Calculated properties

According to r2SCAN, LuMn2Si2 (I4/mmm) has a bulk modulus K of 134 GPa.

At the the RPA on formation and cohesion (on r2SCAN's orbitals) level, Nb₃Si₂ (P4/mbm) shows a cohesive energy E_coh from ACFDT-RPA of 6.62 eV per atom and a formation energy E_f at the RPA level of -0.654 eV per atom.

At the r2SCAN level, quadruple perovskite SrCu₃Fe₄O₁₂ shows a crystal density of 5.97 g/cm^3, an energy above the lowest-energy combination of other phases of 11 meV per atom, an atomisation energy per atom of 4.76 eV per atom and a DOS(EF) of 0.14 per eV per atom.

According to r2SCAN, Heusler Fe₂MnSi has a modulus of rigidity (G) of 138 GPa and an elastic modulus of 344 GPa.